Task: estimate the r2SCAN result for Rh2ZnGe (rhodium zinc germanide) in Fm-3m, No. 225.
Answer: cell volume per atom 13.5 Å3/atom